First-principles data

high-temperature BaSiO₃ by GGA-PBEsol → electron effective mass 0.42 m_e
Pt3Pd2In [Fddd] by PET-OMAD-S (machine-learned potential) → average volume per atom 15.4 Å³ per atom
InGa₅BP₇ [R3m] by evGW0@r2SCAN → calculated band gap 0.88 eV
AuCu₂GeTe₄ [Aem2] by TASK → average DOS within approximately ±0.4 eV of the Fermi level 0.384 states/eV per atom
Cu₂CdSiSe₄ [I4̄2m] by M05 → calculated direct band gap 2.474 eV
Hf₂Fe₇ [C2/m], strained +1.12% in shear between [100] and [010] by r²SCAN → average DOS within approximately ±0.2 eV of the Fermi level 0.548 states/eV per atom, spin polarisation in the vicinity of the Fermi level -15.72 %, largest atomic spin magnetic moment 2.644 Bohr magnetons, E_strain 0.470 meV per atom, shearing stress 0.961 GPa
W₂RuCo₅ [Amm2] by PET-OMat-S (machine-learned potential) → formation energy from the elements -0.07 eV per atom
Ga₄As₃F₃ [Cm] by LDA → calculated band gap 0.65 eV
KCaPO₄ [P2₁/c] by GGA-PBEsol → frequency of the lowest Γ-point optical mode (negative values denote imaginary frequencies) 36.69 cm-1, average high-frequency dielectric constant 2.437, static refractive index n(0) averaged over directions 1.561
WPt₂Co [Cmcm] by HSE06 → magnetic moment per atom 0.71 μB per atom
W2Sn3S2Se8 [P3m1] by r2SCAN+rVV10 → formation energy from the elements -0.34 eV per atom
Mo3Cu [Pm-3n] by vdW-DF3-opt1 → average DOS within approximately ±0.2 eV of the Fermi level 0.781 states/eV per atom
Rb₂KCrI₆ [P3̄m1] by HSE06 → formation energy from the elements -1.30 eV per atom
Ga2Se2S [R3m] by rev-vdW-DF2 (remark: doubtful: the cells may differ in a second way, such as a distortion that only some of them made, so their differences needn't come from the stated change) → electron effective mass 0.11 m_e
PbMoF6 [Fm-3m] by OFR2 (remark: doubtful: it includes the strain energy of another functional's geometry) → formation energy from the elements -2.36 eV per atom
RhAg₆ [I4/mmm] by PET-OMat-S (machine-learned potential) (remark: without LO-TO splitting) → highest Γ-point phonon frequency 185 cm-1
MoSe₂ [P4₂/mnm] by GGA-PBEsol → average DOS within approximately ±0.2 eV of the Fermi level 0.645 states/eV per atom
Co₄Ga [I4/m] by r²SCAN (remark: doubtful) → average volume per atom 11.4 Å³ per atom
MnFe₄Pt₃ [Pmm2], constrained to the MnFe₄Ni₃ lattice by HSE06 (remark: doubtful: it relaxed to a cell whose proportions differ from the given one's by over 8%) → average DOS within approximately ±0.2 eV of the Fermi level 0.217 states/eV per atom, spin polarisation in the vicinity of the Fermi level -9.63 %, largest atomic spin magnetic moment 3.878 Bohr magnetons
CrMoN₂ [P4/mmm] by GGA-PBEsol → average DOS within approximately ±0.2 eV of the Fermi level 0.735 states/eV per atom, mean Fermi speed 3.775 10⁵ m/s, spin polarisation in the vicinity of the Fermi level 7.94 %, largest atomic spin magnetic moment 2.259 Bohr magnetons
AgZnNbO₄ [I4̄], ε_biax = -0.75% in the (001) plane by HSE06 → electron effective mass 0.62 m_e
Rb₂Ga₂As₂O [C2/m] by r²SCAN → electron effective mass 0.28 m_e
Sr2SnO4 [P21/c], -0.8% uniaxial strain along [010] by optB88-vdW → electron effective mass 0.40 m_e
Sb4SeS2 [R-3m] by r2SCAN+rVV10 → average volume per atom 27.1 Å³ per atom